When an Ag–S defect pair (Ag(Zn)–S(O)) in B4 ZnO (charge 0, spin 1/2, about C3v symmetry, nucleus: Ag with 3 O at 2.19 to 2.21 Å and 1 S at 2.32 Å, part of the defect and with the most spin) is calculated with r2SCAN on HSE06 geometries (remark: transition-metal guests' couplings missed their lab check; the orbital term is left out, and may be large), the isotropic ¹⁰⁷Ag hf constant is 71.8 MHz and the (A_∥ − A_iso)/2 for ¹⁰⁷Ag is -24.9 MHz.